Calculated properties

With SevenNet-l3i5 (machine-learned potential), we obtain for HfZrO4 [Pc] a formation energy per atom of -3.45 eV atom⁻¹.

Calculations on orthorhombic AlAsGaP [No. 25] (3 + 3 superlattice) with GGA-PBEsol yield an average nearest-neighbor distance around As (CN = 4) of 2.439 angstrom.